Simulation summary

r2SCAN+rVV10 run on antipolar orthorhombic (Pbca) HfO2 doped with 9.38 cat.% Cd, charge-compensated by oxygen vacancies on 4.69% of the O sites, stress-free, Hf29Cd3O61 SQS supercell, one configuration finished: CN_eff(Cd) = 5.8, mean bond distance of Cd to its bonded neighbours = 2.290 angstrom, CN_eff(Hf) = 6.6, mean bond distance of Hf to its bonded neighbours = 2.126 angstrom, CN_eff(O) = 3.4, mean bond distance of O to its bonded neighbours = 2.134 angstrom